DFT results

Crystal; Symmetry; Case; Functional; Remark; Smallest-magnitude principal value of the ⁸⁹Y hyperfine tensor [MHz]; Intermediate-magnitude principal component of A(⁸⁹Y) [MHz]; ⁸⁹Y HFC principal value (largest in magnitude) [MHz]
monoclinic HfO2; P21/c; Y on Hf's site next to interstitial H, charge -1, spin 1/2, about C1 symmetry, nucleus: Y with 7 O at 2.15 to 2.35 Å and 1 H at 2.73 Å, part of the defect, 4.23 Å from the atom with the most spin; HSE06 hybrid DFT; "hardly checked against measurements for such a metal; this charge is never the stable one; the isotropic part lacks core polarization"; 0.02; 0.04; -0.06
cubic Y2O3; Ia-3; N on O's site next to interstitial H, charge -1, spin 1/2, about C1 symmetry, nucleus: Y with 6 O at 2.27 to 2.35 Å, 3.76 Å from the atom with the most spin; HSE06 hybrid DFT; "hardly checked against measurements for such a metal; this charge is never the stable one; the orbital term is left out, and may be large; the isotropic part lacks core polarization"; -30.5; -30.5; -35.1